Relaxed structures from a DFT study of Ru on Hf's site in a stack of amorphous HfO2 between Ru(0001) electrodes

They can include metastable forms and reference structures, such as a clean host or a free molecule. Learned potentials proposed many of the starting structures, and made any amorphous part.

A periodic cell (Hf42O86Ru76, net moment 3.6 μB), relaxed in HSE06:
204
Lattice="9.7515 0 0 0.3751 9.7442 0 0.8912 0.2495 27.3937" pbc="T T T"
Ru 9.041 7.39 0.04
Ru 9.43 0.341 0.084
Ru 2.238 0.973 0.105
Ru 7.53 2.294 0.105
Ru 2.955 3.483 0.077
Ru 5.712 4.167 0.08
Ru 8.273 4.784 0.132
Ru 1.903 8.13 0.058
Ru 0.38 2.833 0.185
Ru 6.403 1.131 2.042
Ru 2.667 5.078 2.017
Ru 5.278 5.723 2.038
Ru 0.786 6.987 2.048
Ru 3.425 7.646 2.032
Ru 6.04 8.296 2.028
Ru 3.798 0.489 2.057
Ru 9.035 1.794 2.146
Ru 4.539 3.104 2.06
Ru 7.9 6.353 2.068
Ru 8.637 8.932 2.059
Ru 1.545 9.59 2.069
Ru 1.905 2.447 2.182
Ru 7.152 3.733 2.166
Ru 9.798 4.407 2.153
Ru 9.392 0.254 4.201
Ru 2.309 0.9 4.191
Ru 4.927 1.57 4.178
Ru 7.528 2.193 4.21
Ru 0.401 2.884 4.21
Ru 3.045 3.59 4.186
Ru 5.639 4.222 4.173
Ru 8.294 4.848 4.203
Ru 1.208 5.51 4.188
Ru 3.798 6.121 4.187
Ru 6.413 6.785 4.189
Ru 9.05 7.439 4.199
Ru 1.912 8.075 4.203
Ru 4.549 8.738 4.184
Ru 7.154 9.372 4.182
Ru 1.917 2.428 6.23
Ru 3.776 0.464 6.317
Ru 6.417 1.124 6.331
Ru 9.036 1.776 6.317
Ru 4.538 3.128 6.289
Ru 7.125 3.735 6.286
Ru 9.789 4.422 6.288
Ru 5.303 5.701 6.35
Ru 7.918 6.332 6.297
Ru 0.789 7.005 6.333
Ru 3.422 7.64 6.301
Ru 6.019 8.288 6.333
Ru 1.528 9.585 6.319
Ru 2.682 5.058 6.35
Ru 8.645 8.945 6.354
Ru 4.947 1.64 8.309
Ru 7.459 2.248 8.308
Ru 0.448 2.912 8.268
Ru 3.042 3.488 8.287
Ru 5.659 4.156 8.324
Ru 8.313 4.704 8.311
Ru 1.956 8.119 8.319
Ru 9.414 0.206 8.44
Ru 2.299 0.871 8.361
Ru 1.206 5.51 8.399
Ru 6.523 6.798 8.4
Ru 8.993 7.4 8.364
Ru 4.482 8.757 8.373
Ru 7.088 9.429 8.394
Ru 3.806 6.108 8.452
O 1.862 2.392 9.753
O 8.879 3.622 10.094
O 7.743 7.112 10.24
O 6.558 0.263 10.437
O 1.327 5.334 10.523
O 9.285 0.226 10.681
O 3.809 5.906 10.689
Hf 2.194 7.288 10.927
Hf 9.809 2.119 11.033
Hf 9.001 5.56 11.001
Hf 2.952 3.863 11.065
Hf 5.773 6.31 11.108
Hf 4.614 0.236 11.199
O 4.185 2.192 11.448
Hf 8.214 8.779 11.544
O 7.096 4.908 11.568
O 9.985 7.406 11.608
O 3.147 9.03 11.606
O 5.975 8.177 11.831
O 1.377 3.199 12.084
O 9.083 2.118 12.902
O 3.592 4.214 12.892
O 9.238 4.964 12.944
O 2.371 6.922 12.977
O 5.469 6.006 13.12
O 8.058 7.158 13.092
O 4.619 0.338 13.27
O 7.703 9.654 13.357
O 6.391 2.906 13.605
O 2.387 1.573 13.744
Hf 4.364 2.453 13.735
Hf 7.272 4.852 13.703
Hf 2.978 9.182 13.724
Hf 10.13 6.725 13.817
Hf 6.297 7.985 13.96
Hf 0.967 2.963 14.136
Hf 3.622 5.832 14.332
O 1.015 8.657 14.288
Hf 7.781 1.605 14.403
O 1.527 5.036 14.447
O 4.314 7.833 14.403
O 6.815 6.252 15.139
O 9.751 1.452 15.238
O 8.326 3.699 15.165
O 4.445 4.174 15.17
O 4.555 1.655 15.647
O 9.455 6.36 15.697
O 2.928 9.571 15.786
O 6.393 8.666 15.895
O 1.948 3.188 16.032
O 2.771 6.53 16.122
Hf 0.97 9.596 16.18
O 7.421 1.558 16.383
O 8.894 8.813 16.494
Hf 1.288 5.143 16.59
Hf 4.796 9.623 16.674
Hf 7.717 7.116 16.751
Hf 3.955 3.237 16.91
Hf 7.88 3.415 17.221
O 5.85 3.647 17.747
O 5.214 6.542 17.716
O 9.811 3.962 17.871
O 3.05 4.717 17.902
O 7.773 5.413 17.913
Hf 7.686 0.261 18.034
O 5.674 0.597 18.146
O 1.003 6.46 18.131
O 3.307 1.745 18.198
O 3.851 8.817 18.221
O 10.541 9.873 18.223
Hf 3.209 6.855 18.275
Ru 1.231 2.278 18.51
O 7.523 8.112 18.554
O 8.129 2.135 18.777
Hf 5.889 5.27 19.011
Hf 9.617 5.553 19.642
Hf 4.368 0.777 19.712
O 2.343 7.637 20.011
O 4.159 6.07 20.052
Hf 10.714 9.072 20.226
O 8.603 9.768 20.191
O 1.492 4.746 20.343
O 7.278 6.166 20.259
O 9.491 7.438 20.463
O 5.503 8.726 20.485
O 10.307 1.607 20.629
O 8.481 4.038 20.579
Hf 7.439 8.119 20.701
O 6.084 1.448 20.787
O 5.539 4.14 20.786
O 3.153 9.761 20.832
Hf 8.223 2.065 20.884
O 3.535 2.485 20.949
Hf 3.173 4.586 21.31
Hf 3.924 7.773 21.359
Hf 7.072 5.06 21.999
Hf 1.975 1.44 22.139
O 5.795 6.784 22.235
Hf 5.236 2.475 22.292
O 1.154 9.259 22.288
O 2.835 6.279 22.446
O 7.216 3.074 22.569
O 8.841 5.795 22.671
O 1.923 3.437 22.769
O 7.638 8.52 22.818
O 8.727 1.263 22.862
O 3.945 1.147 23.056
O 4.525 4.216 23.071
O 4.029 8.331 23.412
Hf 9.352 9.103 23.617
Hf 6.091 7.443 24.133
O 1.684 1.274 24.234
O 6.844 5.312 24.16
Hf 2.563 6.922 24.329
Hf 7.912 2.226 24.437
O 10.281 7.447 24.361
O 5.915 2.375 24.568
O 9.294 3.673 24.611
Hf 9.022 5.797 24.577
Hf 1.596 3.265 24.728
Hf 3.895 9.958 24.772
Hf 5.203 4.303 24.971
O 4.499 6.308 25.134
O 1.611 5.326 25.166
O 8.371 0.407 25.274
O 7.783 7.315 25.316
O 5.629 9.075 25.323
O 3.488 3.358 25.468
O 2.617 8.578 25.48
Ru 4.664 6.362 27.332
Ru 8.118 9.695 27.335
Ru 5.84 1.906 27.385
Ru 1.972 5.658 27.369
Ru 7.378 7.027 27.351
Ru 5.452 9.011 27.369

A periodic cell (Hf42O86Ru76, net moment 1 μB), relaxed in HSE06:
204
Lattice="9.7515 0 0 0.3751 9.7442 0 0.8912 0.2495 27.3937" pbc="T T T"
Ru 2.963 3.449 0.04
Ru 9.061 7.369 0.021
Ru 9.442 0.303 0.074
Ru 2.297 0.931 0.107
Ru 7.544 2.259 0.098
Ru 5.722 4.134 0.057
Ru 8.287 4.744 0.118
Ru 1.935 8.124 0.053
Ru 0.383 2.809 0.175
Ru 6.418 1.101 2.037
Ru 4.547 3.072 2.047
Ru 2.679 5.042 2.001
Ru 5.293 5.689 2.024
Ru 7.916 6.322 2.048
Ru 0.803 6.953 2.032
Ru 3.438 7.613 2.029
Ru 6.056 8.26 2.029
Ru 8.656 8.894 2.049
Ru 3.814 0.451 2.06
Ru 9.044 1.754 2.145
Ru 9.81 4.379 2.142
Ru 1.556 9.56 2.079
Ru 1.921 2.411 2.166
Ru 7.169 3.695 2.157
Ru 9.401 0.22 4.19
Ru 2.328 0.857 4.178
Ru 4.937 1.537 4.17
Ru 7.539 2.16 4.202
Ru 0.406 2.849 4.19
Ru 3.066 3.556 4.171
Ru 5.65 4.185 4.159
Ru 8.301 4.819 4.192
Ru 1.221 5.474 4.175
Ru 3.808 6.084 4.177
Ru 6.429 6.748 4.183
Ru 9.062 7.396 4.191
Ru 1.921 8.037 4.195
Ru 4.563 8.702 4.183
Ru 7.166 9.333 4.173
Ru 1.936 2.384 6.191
Ru 3.786 0.422 6.318
Ru 6.427 1.087 6.325
Ru 9.038 1.731 6.292
Ru 4.552 3.088 6.288
Ru 7.135 3.698 6.277
Ru 9.798 4.386 6.274
Ru 2.688 5.019 6.337
Ru 5.312 5.662 6.341
Ru 7.927 6.289 6.293
Ru 0.796 6.964 6.328
Ru 3.432 7.601 6.295
Ru 6.028 8.249 6.331
Ru 8.65 8.902 6.345
Ru 1.536 9.546 6.304
Ru 0.498 2.848 8.2
Ru 4.967 1.612 8.31
Ru 7.47 2.219 8.303
Ru 3.041 3.434 8.273
Ru 5.668 4.12 8.318
Ru 8.328 4.644 8.314
Ru 1.954 8.083 8.31
Ru 9.411 0.163 8.438
Ru 2.299 0.84 8.351
Ru 1.193 5.456 8.38
Ru 3.804 6.075 8.443
Ru 6.523 6.767 8.402
Ru 9.013 7.36 8.357
Ru 4.492 8.688 8.386
Ru 7.089 9.393 8.387
O 1.842 2.343 9.742
O 8.724 3.583 10.152
O 7.676 7.094 10.258
O 6.483 0.239 10.439
O 1.247 5.317 10.494
O 9.213 0.165 10.672
O 3.745 5.884 10.676
Hf 9.756 2.069 10.932
Hf 2.109 7.255 10.915
Hf 2.911 3.855 11.019
Hf 8.893 5.507 10.975
Hf 5.69 6.35 11.084
Hf 4.525 0.191 11.164
O 4.143 2.167 11.421
O 6.957 4.929 11.587
O 9.904 7.365 11.642
Hf 8.131 8.758 11.568
O 3.024 8.981 11.695
O 5.916 8.187 11.857
O 1.289 3.217 11.972
O 9.106 1.999 12.87
O 3.534 4.171 12.886
O 9.12 4.894 12.942
O 2.283 6.703 12.914
O 7.971 7.14 13.134
O 4.565 0.318 13.244
O 5.351 6.086 13.156
O 7.657 9.632 13.403
O 6.369 2.833 13.54
O 2.365 1.572 13.605
Hf 4.373 2.417 13.662
Hf 7.139 4.847 13.709
Hf 10.067 6.634 13.76
Hf 2.864 9.3 13.766
Hf 0.943 2.944 13.971
Hf 6.209 8.02 14.008
Hf 3.566 5.829 14.283
Hf 7.825 1.588 14.415
O 1.073 8.449 14.416
O 1.422 4.929 14.464
O 4.173 7.934 14.512
O 8.108 3.706 15.152
O 4.475 4.193 15.157
O 6.769 6.257 15.172
O 9.797 1.621 15.284
O 4.533 1.578 15.582
O 9.507 6.373 15.739
O 2.122 3.067 15.823
O 2.604 9.842 15.863
O 2.553 6.561 16.022
O 6.32 8.647 15.964
O 7.423 1.476 16.394
Hf 1.267 8.301 16.545
O 8.958 8.687 16.517
Hf 1.254 4.962 16.554
Hf 4.645 9.609 16.728
Hf 7.69 7.103 16.763
Ru 1.274 1.612 16.881
Hf 4.074 3.166 16.86
Hf 7.92 3.321 17.195
O 9.952 3.433 17.441
O 2.96 4.619 17.736
O 3.292 8.424 17.673
O 5.857 3.639 17.772
O 5.216 6.468 17.854
Hf 7.815 0.208 18.011
O 3.288 1.532 17.992
O 7.961 5.336 17.965
O 0.978 6.517 18.022
O 10.536 9.725 18.14
O 5.596 0.46 18.168
Hf 3.236 6.575 18.432
O 7.562 8.093 18.572
O 8.028 2.119 18.81
Hf 6.045 5.206 19.11
Hf 9.579 5.718 19.715
Hf 4.455 0.903 19.794
O 2.463 7.658 20.029
O 1.561 4.963 20.217
O 4.24 5.899 20.176
Hf 1.064 9.169 20.222
O 8.667 9.789 20.186
O 7.419 6.221 20.3
O 5.474 8.727 20.384
O 9.566 7.537 20.513
O 8.7 4.097 20.613
O 10.339 1.566 20.697
O 5.934 4.035 20.745
Hf 7.438 8.208 20.724
O 3.216 9.826 20.786
O 6.127 1.377 20.866
Hf 8.356 2.116 20.864
O 3.635 2.605 20.915
Hf 3.013 4.59 21.437
Hf 3.991 7.759 21.41
Hf 7.216 5.093 22.047
Hf 2.02 1.451 22.161
O 5.885 6.85 22.196
Hf 5.345 2.548 22.317
O 1.271 9.251 22.322
O 2.82 6.329 22.505
O 7.353 3.104 22.588
O 8.977 5.843 22.709
O 1.888 3.454 22.77
O 7.692 8.555 22.82
O 8.791 1.263 22.884
O 3.995 1.215 23.03
O 4.633 4.308 22.991
O 4.108 8.37 23.404
Hf 9.427 9.122 23.614
O 6.912 5.368 24.141
Hf 6.149 7.488 24.131
O 1.749 1.306 24.241
Hf 2.613 6.972 24.396
Hf 7.965 2.23 24.456
O 5.955 2.411 24.494
O 10.33 7.513 24.495
O 9.324 3.697 24.631
Hf 9.097 5.831 24.634
Hf 3.609 0.295 24.781
Hf 1.613 3.267 24.821
Hf 5.276 4.352 24.967
O 1.617 5.35 25.149
O 4.557 6.339 25.121
O 8.443 0.406 25.283
O 7.818 7.34 25.33
O 5.695 9.106 25.321
O 3.542 3.466 25.385
O 2.715 8.651 25.477
Ru 1.989 5.628 27.35
Ru 4.684 6.343 27.326
Ru 7.395 7.001 27.348
Ru 8.142 9.666 27.33
Ru 5.826 1.868 27.39
Ru 5.473 8.982 27.376

A periodic cell (Hf43O86Ru75, net moment 0.9 μB), relaxed in HSE06:
204
Lattice="9.7515 0 0 0.3751 9.7442 0 0.8912 0.2495 27.3937" pbc="T T T"
Ru 4.944 1.614 -0.001
Ru 2.966 3.445 0.032
Ru 9.06 7.357 0.035
Ru 9.447 0.304 0.077
Ru 2.307 0.926 0.103
Ru 7.547 2.26 0.09
Ru 5.728 4.128 0.056
Ru 8.289 4.756 0.113
Ru 1.933 8.121 0.053
Ru 0.38 2.807 0.178
Ru 6.423 1.103 2.04
Ru 4.553 3.069 2.044
Ru 2.685 5.039 1.999
Ru 5.298 5.688 2.021
Ru 0.808 6.951 2.036
Ru 3.443 7.609 2.027
Ru 6.064 8.259 2.025
Ru 3.818 0.447 2.06
Ru 9.045 1.75 2.148
Ru 9.811 4.378 2.141
Ru 7.919 6.312 2.053
Ru 8.662 8.894 2.055
Ru 1.562 9.559 2.081
Ru 1.93 2.408 2.163
Ru 7.181 3.693 2.16
Ru 9.409 0.216 4.191
Ru 2.336 0.855 4.178
Ru 4.941 1.535 4.171
Ru 7.543 2.161 4.202
Ru 0.414 2.848 4.189
Ru 3.072 3.556 4.17
Ru 5.659 4.187 4.158
Ru 8.309 4.813 4.198
Ru 1.229 5.473 4.174
Ru 3.813 6.08 4.177
Ru 6.431 6.749 4.183
Ru 9.069 7.395 4.194
Ru 1.927 8.036 4.197
Ru 4.573 8.699 4.185
Ru 7.171 9.33 4.177
Ru 1.946 2.384 6.184
Ru 3.794 0.418 6.319
Ru 6.435 1.087 6.325
Ru 9.047 1.731 6.292
Ru 4.56 3.086 6.287
Ru 7.142 3.698 6.28
Ru 9.808 4.384 6.281
Ru 2.695 5.017 6.341
Ru 5.321 5.663 6.345
Ru 7.935 6.287 6.295
Ru 0.803 6.96 6.332
Ru 3.441 7.6 6.299
Ru 6.035 8.249 6.335
Ru 8.661 8.901 6.346
Ru 1.542 9.547 6.303
Ru 0.516 2.841 8.196
Ru 2.305 0.849 8.35
Ru 4.974 1.614 8.307
Ru 7.473 2.217 8.302
Ru 3.053 3.432 8.28
Ru 5.679 4.118 8.322
Ru 8.338 4.639 8.327
Ru 1.957 8.084 8.312
Ru 9.424 0.167 8.442
Ru 1.2 5.454 8.39
Ru 3.815 6.076 8.445
Ru 6.529 6.769 8.409
Ru 9.026 7.363 8.36
Ru 4.51 8.681 8.403
Ru 7.1 9.398 8.389
O 1.851 2.36 9.758
O 8.701 3.592 10.192
O 7.701 7.119 10.266
O 6.517 0.264 10.457
O 1.26 5.324 10.523
O 9.244 0.178 10.694
O 3.747 5.896 10.698
Hf 9.777 2.087 10.917
Hf 2.125 7.271 10.888
Hf 2.917 3.872 11.015
Hf 8.895 5.513 10.954
Hf 4.55 0.197 11.122
Hf 5.69 6.39 11.056
O 4.143 2.171 11.45
O 6.942 4.976 11.606
Hf 8.157 8.777 11.56
O 9.928 7.37 11.659
O 3.041 8.99 11.691
O 5.938 8.211 11.859
O 1.305 3.224 11.992
O 9.127 2.014 12.881
O 3.547 4.182 12.902
O 9.104 4.92 12.945
O 2.331 6.787 12.964
O 4.577 0.314 13.237
O 5.345 6.159 13.178
O 7.993 7.182 13.167
O 7.671 9.66 13.412
O 6.377 2.857 13.549
O 2.361 1.548 13.624
Hf 4.383 2.397 13.63
Hf 7.139 4.881 13.708
Hf 10.084 6.64 13.737
Hf 2.864 9.27 13.742
Hf 0.954 2.923 13.975
Hf 6.242 8.064 14.001
Hf 3.598 5.834 14.279
Hf 7.831 1.615 14.399
O 1.058 8.46 14.438
O 1.413 4.919 14.451
O 4.21 8.031 14.654
O 8.123 3.745 15.168
O 4.525 4.216 15.162
O 6.783 6.281 15.182
O 9.773 1.65 15.347
O 4.503 1.569 15.578
O 9.55 6.432 15.753
O 2.156 3.07 15.862
O 2.548 9.859 15.874
O 2.559 6.538 16.005
O 6.391 8.682 15.983
O 7.354 1.507 16.368
Hf 1.279 4.963 16.537
Hf 1.247 8.225 16.535
Hf 4.598 9.521 16.617
O 8.975 8.707 16.65
Hf 4.142 3.189 16.831
Hf 7.706 7.093 16.775
Hf 1.26 1.635 17.051
Hf 7.896 3.342 17.186
O 9.948 3.467 17.501
O 2.971 4.603 17.73
O 3.293 8.392 17.654
O 5.887 3.632 17.788
O 5.18 6.423 17.83
Hf 7.562 0.21 17.991
O 3.189 1.615 17.988
O 7.959 5.343 17.961
O 0.99 6.495 18.021
O 5.477 0.47 18.113
O 10.693 9.76 18.133
Hf 3.227 6.551 18.456
O 7.437 8.061 18.575
O 8.041 2.07 18.753
Hf 6.038 5.219 19.124
Hf 9.579 5.677 19.73
Hf 4.396 0.902 19.796
O 2.448 7.652 20.032
O 8.622 9.763 20.121
O 1.575 4.951 20.209
O 4.243 5.904 20.184
Hf 1.036 9.141 20.24
O 7.414 6.195 20.309
O 5.449 8.739 20.385
O 9.539 7.518 20.489
O 8.683 4.049 20.56
O 10.32 1.551 20.662
O 5.916 4.019 20.724
Hf 7.41 8.18 20.732
O 6.093 1.376 20.818
Hf 8.336 2.082 20.848
O 3.186 9.822 20.783
O 3.615 2.59 20.905
Hf 3.979 7.755 21.422
Hf 3.013 4.575 21.462
Hf 7.184 5.071 22.055
Hf 1.99 1.445 22.169
O 5.882 6.857 22.189
Hf 5.332 2.527 22.314
O 1.245 9.248 22.301
O 2.819 6.316 22.504
O 7.343 3.077 22.559
O 8.959 5.796 22.666
O 1.884 3.443 22.768
O 7.679 8.559 22.802
O 8.782 1.245 22.857
O 3.968 1.207 23.024
O 4.655 4.3 22.97
O 4.086 8.363 23.401
Hf 9.405 9.107 23.623
O 6.913 5.358 24.135
Hf 6.15 7.479 24.142
O 1.724 1.293 24.236
Hf 7.962 2.219 24.446
Hf 2.618 6.955 24.404
O 10.341 7.479 24.401
O 5.952 2.399 24.466
O 9.322 3.681 24.588
Hf 9.107 5.813 24.61
Hf 3.588 0.287 24.791
Hf 1.603 3.25 24.853
Hf 5.288 4.337 24.983
O 1.608 5.335 25.135
O 4.568 6.327 25.109
O 8.43 0.396 25.268
O 7.845 7.348 25.291
O 5.683 9.098 25.308
O 3.543 3.471 25.364
O 2.69 8.641 25.472
Ru 1.987 5.628 27.346
Ru 4.689 6.34 27.321
Ru 7.404 6.999 27.337
Ru 8.147 9.665 27.338
Ru 5.476 8.98 27.372
